Computed values

CaZn3S4 (space group Amm2) / DFT (PBE) / electron band mass 0.21 m_e
BrInO3Sn (space group Pmmm, No. 47) / MACE-MPA-0 (machine-learned potential) / modulus of rigidity (Hill average) 48.37 GPa / aggregate Young's modulus Y (VRH) 124.5 GPa
Cu3S5Zn2 (space group I4/mmm, No. 139) / DFT (LDA) / ΔE_f -0.40 eV atom⁻¹
C2SbTa (space group P3m1, No. 156) / DFT (LDA) (remark: doubtful: it includes the strain energy of another functional's geometry) / ΔE_f 0.66 eV atom⁻¹
MgO2Sn, 2D form, uniaxial strain of +3% parallel to the shortest primitive vector / HSEsol (remark: doubtful) / valence band maximum below the vacuum level 4.36 eV
O6PbSrTiZr (space group F-43m, No. 216) / SCAN (remark: doubtful) / directionally averaged hole effective mass (harmonic mean) 1.502 m_e
AlBiO3 (space group R3m, No. 160) / DFT (PBE) / theoretical VBM–CBM gap 2.54 eV
zinc-blende aluminum nitride, in the unit cell of GaN / hybrid DFT (HSE06) / theoretical VBM–CBM gap 4.54 eV; vs lab value: unstrained AlN (zincblende, F-43m): band gap 5.34 eV
TaV2NbSi4 (space group Pmmm), at 12 GPa / DFT (PBE) / average DOS within approximately ±0.2 eV of the Fermi level 0.613 states/eV per atom
MoNaO2 (space group R-3m, No. 166), ε_biax = +2.4% in the (0001) plane, all other strains zero / WC / average DOS within approximately ±0.2 eV of the Fermi level 0.302 states/eV per atom / average Fermi velocity 5.944 10⁵ m/s
N2NbTa (space group P4/mmm, No. 123) / DFT (LDA) (remark: doubtful) / average DOS within approximately ±0.2 eV of the Fermi level 0.450 states/eV per atom
HfSi2V (space group Pmmm, No. 47) / DFT (LDA) / average DOS within approximately ±0.2 eV of the Fermi level 0.713 states/eV per atom / average Fermi velocity 3.900 10⁵ m/s / modulus of rigidity (Hill average) 59.48 GPa / aggregate Young's modulus Y (VRH) 158.6 GPa / ν_H 0.333 / longitudinal acoustic velocity (polycrystalline average) 5.387 km/s
Au6CdLi (space group P4/mmm, No. 123), strained +1.5% in shear between [110] and [001] / DFT (PBEsol) (remark: doubtful) / average DOS within approximately ±0.2 eV of the Fermi level 0.309 states/eV per atom
AlN2Sc (space group P3m1, No. 156), pressurized to 6 GPa / PET-OMat-S (machine-learned potential) / cell volume per atom 12.1 Å³/atom
H12N6NiO4 (space group C2/m, No. 12), uniaxially strained by +3.6% along [010], zero transverse strain / r²SCAN+rVV10 / maximum site-projected spin moment 1.576 μ_B / ΔE vs. the undeformed cell 0.611 meV per atom / longitudinal stress in uniaxial tension (+) or compression (−) 1.339 GPa
geikielite (magnesium metatitanate) (space group R-3, No. 148) / DFT (PBE) / theoretical VBM–CBM gap 3.63 eV; vs lab value: band gap 3.7 eV (geikielite)
CrNbSi (space group P-62m, No. 189) / WC / cell volume per atom 13.8 Å³/atom
H4InRb (space group I-4m2, No. 119) / PBE+D3 / directionally averaged hole effective mass (harmonic mean) 0.876 m_e
SnGe3O4 (space group Pm) / SevenNet-0 (machine-learned potential) (remark: doubtful: it includes the strain energy of another functional's geometry) / ΔE_f -1.21 eV atom⁻¹
AuBS2 (space group P3m1) / SevenNet-0 (machine-learned potential) / frequency of the lowest Γ-point optical mode (negative values denote imaginary frequencies) 47.61 cm^-1
O4SiSn (space group P63, No. 173), pressurized to 12 GPa / PET-OMAD-S+D3(BJ) (machine-learned potential) / cell volume per atom 15.3 Å³/atom
hafnium diselenide (HfSe2), 2D form, uniaxial strain of +0.8% in the sheet plane, transverse to the shortest primitive vector / HSE06@PBE / valence band maximum below the vacuum level 5.81 eV
cubic cesium tin triiodide / SCAN / theoretical VBM–CBM gap 0.43 eV
D022 tantalum trialuminide (space group I4/mmm, No. 139) / DFT (PBEsol) / ΔE_f -0.32 eV atom⁻¹; vs lab value: formation enthalpy -26.1 kcal/mol (298 K)
Cd2MgTe4Zn (space group Pm, No. 6), pressurized to 6 GPa / GLLB-SC / directionally averaged hole effective mass (harmonic mean) 0.298 m_e
CdO2Zn (space group P3m1, No. 156) / DFT (PBEsol) / a-axis length 3.373 angstrom / c lattice constant 5.630 angstrom / density 6.279 g/cc / ⟨d_NN⟩ 2.016 angstrom
SnSi3O8 (space group C2/m), -3% biaxial strain in the (010) plane / DFT (r2SCAN) / cell volume per atom 8.4 Å³/atom
NbSi4TaZr2 (space group P2/m, No. 10), biaxial ε_∥ = -2%, (100) plane / optB88-vdW / average DOS within approximately ±0.2 eV of the Fermi level 0.558 states/eV per atom
Br5CoCs3 (space group I4/mcm, No. 140), ε_biax = +2% in the (001) plane, all other strains zero / DFT (PBE) / ⟨d_NN⟩ 3.001 angstrom / shortest center-to-vertex distance in the Co coordination polyhedron 2.405 angstrom / longest Co–neighbour distance in the first coordination sphere 2.405 angstrom
Al3As2BSb2 (space group Pmm2, No. 25) / MACE-MPA-0 (machine-learned potential) / bulk modulus K 68 GPa
B2Ir3Zr (space group P6/mmm, No. 191) / DFT (PBE) / density 14.56 g/cc / ⟨d_NN⟩ 2.347 angstrom / a-axis length 5.421 angstrom / c lattice constant 3.089 angstrom / ⟨d⟩ from the Ir site to its 4 NNs 2.199 angstrom
MoNbSi4 (space group Cmmm, No. 65), in the unit cell of CoMoSi4 / DFT (PBEsol) / ⟨d_NN⟩ 2.538 angstrom / ⟨d⟩ from the Nb site to its 10 NNs 2.566 angstrom